Calculated properties

Compound, Symmetry, Case, Method, Remark, Result
second intermediate in the aqueous cleavage of the Si-Si bond of Si(SiH3)2(OH)-SiH3 (a cluster model of silicon) by HF2⁻, -, "4 further explicit waters, etchant at 1 mol/L, associative path; at this point: with the bond broken and a new group on the center", ωB97M-V/SMD//B3LYP-D4, -, intrinsic atomic orbital charge on the central Si 1.10 e; intrinsic atomic orbital charge on the leaving Si -0.23 e; Si-F Wiberg bond order (new bond) 0.57
dissociation of gas-phase BHFCl⁺ into BHF⁺ and Cl, -, -, ωB97M-V//ωB97X-D3(BJ), not checked against measurements, dissociation energy at 0 K 1.29 eV
the aqueous cleavage of the Si-N bond of Si(NH2)2F-NHSiH3 (a cluster model of silicon nitride) by HF, -, "1 further explicit water, etchant at 1 mol/L, associative path", r2SCAN-D4/SMD//B3LYP-D4, "this method missed its lab check; the change with temperature is unreliable; probably overstates the barrier, as another protonated group would leave first; ωB97M-V's Si-N barriers are far below those from measured etch rates", "log10 of the Eyring rate per bond in s⁻¹ (80 °C, 1 mol/L of etchant) 2.2"
gas-phase dissociation ZnMe(hmds)⁻ → ZnMe⁻ + hmds, -, hmds: bis(trimethylsilyl)amido, ωB97M-V//ωB97X-D3(BJ), not checked against measurements; the ion is at best metastable, dissociation energy at 0 K 3.13 eV
"fluorinated monoclinic ZrO2(-111), with 18.0 F per nm²", -, "etch step *ZrF4 + HCl(g) → *ZrF4-Cl + H (on 1 O) (HCl splitting its H-Cl bond), at a site with one Zr that starts bonded to O at 1.97, O at 1.99, O at 2.24, F at 2.02, F at 2.07, F at 2.16 and F at 2.36 Å, 1.33 nm² cell", rev-vdW-DF2//r2SCAN+rVV10, "not checked against measurements; the surface is metastable, as it has a lower form", adsorption energy before reaction (negative if bound) -0.33 eV
gas-phase dissociative electron attachment e⁻ + SiMe(OEt)2 → Si(OEt)2⁻ + CH3, -, -, r2SCAN-D4//ωB97X-D3(BJ), not checked against measurements, thermochemical threshold energy at 0 K 1.82 eV
BaPtSb, P-6m2, -, r2SCAN + Boltzmann transport with electron-phonon scattering, "this method missed its lab check; without dispersion, so weakly bound layers or chains may lie too far apart", "phonon-limited resistivity at 295 K (along a) 29.9 μΩ cm; phonon-limited resistivity at 295 K (along c) 353 μΩ cm; phonon-limited resistivity at 295 K (from the conductivity's mean over directions) 43.0 μΩ cm; electron mean free path at 295 K, as ρλ over the phonon-limited resistivity 3.61 nm"
gaseous La(SH)⁺, -, "doublet, cation of: (sulfanyl)lanthanum", ωB97X-D3(BJ), -, harmonic wavenumber (mode 1 of 3 in ascending order) 349 cm-1; harmonic wavenumber (mode 2 of 3 in ascending order) 377 cm-1; harmonic wavenumber (mode 3 of 3 in ascending order) 2700 cm-1
F_i in an Ru(0001)/a-HfO2/Ru(0001) stack, -, "2.1 angstrom from the electrode's outer atomic plane at interface no. 1, 10.5×10¹³ per square centimetre", DFT (PBEsol), one site in one model; includes a wider rearrangement of the stack; not checked against measurements, formation energy at the electrode's Fermi level (against F2 molecules) -4.30 eV
gas-phase electron-impact dissociative ionization CH2SH + e⁻ → H⁺ + H2CS + 2e⁻, -, parent molecule: sulfanylmethyl radical, CCSD(T)//ωB97X-D3(BJ), not checked against measurements, thermochemical threshold energy at 0 K 15.41 eV
amorphous In-Zn oxide (In:Zn = 2:1), -, "O atom (neighbours In at 2.07 Å (which has 5 O), In at 2.07 Å (4 O), In at 2.25 Å (5 O); 2.17 Å from the defect) at an O vacancy holding one H (charge 0; as H on metal; the missing O was bonded to 4 In; nearest metals In at 2.0 Å, In at 2.2 Å, In at 2.2 Å, In at 2.7 Å and Zn at 3.6 Å)", DFT (r2SCAN), not checked against measurements; a learned potential made the glass; it may ionize in a larger cell; this form is never the stable one in HSE06, isotropic ¹⁷O hyperfine coupling -59.0 MHz; principal ¹⁷O hyperfine value (smallest in size) -45.1 MHz; principal ¹⁷O hyperfine value (middle in size) -45.5 MHz; principal ¹⁷O hyperfine value (largest in size) -86.4 MHz
gas-phase electron-impact dissociative ionization e + WCl3Br2 → WCl3Br⁺ + Br + 2e, -, -, PBE0-D3(BJ)//ωB97X-D3(BJ), not checked against measurements, thermochemical threshold energy at 0 K 10.15 eV